Crystal & System & Theory & Computed width of the largest electronic gap close to E$_{F}$ [eV] & Computed energy separation between the highest filled and lowest empty states [eV] \\
\hline
β-SrGeP$_{2}$O$_{8}$ & substitutional Si impurity at the P site, 1 in 8 & r²SCAN & 4.788 & 0.420 \\